Calculated properties

LDA gives La-doped polar orthorhombic ZrO2 (Pca2₁) with La on 6.25% of cation sites and charge-compensating vacancies on 1.56% of O sites ((111) epitaxial film, biaxial strain of -1%, alloy modelled by one Zr30La2O63 SQS, spatially uniform switching by oxygen transit through the metal planes, via Pbcm) (remark: not checked against measurements) a polarisation switching barrier of 119.9 meV per formula unit, an energy of the switched state referenced to the as-built state, dopants staying on the same sites of 7.0 meV per formula unit and a Ps = ΔP/2 along the c axis of 64.7 μC cm⁻².
LDA predicts that wurtzite GaN with Zn on 25% of the cation sites and Sn on 25% of the cation sites (stress-free, one quasi-random Ga24Zn12Sn12N48 cell, lowest unconstrained path found for polarization reversal in 48 formula units) (remark: not checked against measurements) has a polarisation switching barrier of 105.9 meV per formula unit.